Simulation summary

Q: What does r²SCAN give for orthorhombic Y5As4Te (space group Immm) (constrained to the Sc5As4Te lattice)?
A: The mean nearest-neighbour distance is 2.738 angstrom and the Y-site bond length averaged over the 6 nearest neighbours is 2.785 angstrom.

Task: estimate the r2SCAN+D3(BJ) result for trigonal TaPt4S7Se3 (space group P3m1) (shear strain of +2.25% between the [1-100] and [0001] directions).
Answer: mean nearest-neighbour distance 2.431 angstrom, shortest center-to-vertex distance in the Se coordination polyhedron 2.471 angstrom and first-shell Se bond distance (max.) 2.615 angstrom

Q: What does r²SCAN give for rhombohedral ordered Mg0.25Hg0.75S (space group R3m) (under biaxial strain of +4.5% in the (11-20) plane, other dimensions fixed)?
A: The mean nearest-neighbour distance is 2.596 angstrom, the shortest center-to-vertex distance in the S coordination polyhedron is 2.538 angstrom and the first-shell S bond distance (max.) is 2.662 angstrom.

Q: What does PBEsol give for rhombohedral Rh4GaGe3 (space group R3) (constrained to the Fe4GaGe3 lattice)?
A: The mean nearest-neighbour distance is 2.423 angstrom and the Rh-site bond length averaged over the 13 nearest neighbours is 2.640 angstrom.

Task: estimate the PBEsol result for monoclinic ordered Ca3As1.5P0.5 (space group Cm) (constrained to the Sr6As3P lattice).
Answer: mean nearest-neighbour distance 2.983 angstrom and average distance from the Ca site to the atoms in its nearest-neighbour shell 3.455 angstrom

Task: estimate the r²SCAN result for YGa (space group Cmcm) (+2% uniaxial strain along [100], other dimensions held).
Answer: mean nearest-neighbour distance 2.844 angstrom, shortest center-to-vertex distance in the Ga coordination polyhedron 2.608 angstrom and first-shell Ga bond distance (max.) 2.608 angstrom

Q: What does HSE06 give for Ga3AlPAs3 (space group Pmm2) (+3% uniaxial strain along [100], other dimensions held)?
A: The mean nearest-neighbour distance is 2.432 angstrom, the shortest center-to-vertex distance in the Ga coordination polyhedron is 2.393 angstrom and the first-shell Ga bond distance (max.) is 2.486 angstrom.

Task: estimate the r²SCAN result for NiAs-type scandium monotelluride (under biaxial strain of -1.5% in the (10-10) plane, other dimensions fixed).
Answer: mean nearest-neighbour distance 2.921 angstrom, shortest center-to-vertex distance in the Te coordination polyhedron 2.921 angstrom and first-shell Te bond distance (max.) 2.929 angstrom

Q: What does HSE06 give for chalcopyrite CuGaSe2 (space group I-42d) (+3.6% shear strain between [110] and [001])?
A: The mean nearest-neighbour distance is 2.422 angstrom, the shortest center-to-vertex distance in the Cu coordination polyhedron is 2.432 angstrom and the first-shell Cu bond distance (max.) is 2.443 angstrom.

Task: estimate the PBEsol result for rhombohedral Zr2IrCo (space group R-3m) (shear strain of +2.25% between the [110] and [001] directions).
Answer: mean nearest-neighbour distance 2.757 angstrom, shortest center-to-vertex distance in the Co coordination polyhedron 2.754 angstrom and first-shell Co bond distance (max.) 2.819 angstrom

Task: estimate the r²SCAN result for trigonal YSc2S3 (space group P-3m1) (uniaxial strain ∥ [11-20]: -3%, transverse dimensions constant).
Answer: mean nearest-neighbour distance 2.599 angstrom, shortest center-to-vertex distance in the S coordination polyhedron 2.576 angstrom and first-shell S bond distance (max.) 2.739 angstrom

Task: estimate the r²SCAN result for rhombohedral Cu3InSnBi (space group R3) (constrained to the Au3InSnBi lattice).
Answer: mean nearest-neighbour distance 2.695 angstrom and Cu-site bond length averaged over the 8 nearest neighbours 2.889 angstrom